DFT results

AgScZrS$_{4}$ (#74) by r²SCAN -> static dielectric constant 23.9
double perovskite LiNd$_{2}$OsO$_{6}$ by r2SCAN and HSE06 -> static dielectric constant 18.4
SrMg$_{3}$(CO$_{3}$)$_{4}$ (#155) by r²SCAN -> static dielectric constant 9.6
Ca$_{3}$In$_{2}$As$_{4}$ (#58) by r2SCAN and r2SCAN+rVV10 -> static dielectric constant 19.3
BiCrSnO$_{6}$ (#102) by r2SCAN+U and HSE06 -> static dielectric constant 12.2
TlC6OF5 (P-1) by r2SCAN and r2SCAN+rVV10 -> static dielectric constant 5.1
HoVO3 (Pnma) by r2SCAN+U and HSE06 -> static dielectric constant 18.2
SrCu2SiS4 (I-42m) by r²SCAN -> static dielectric constant 10.1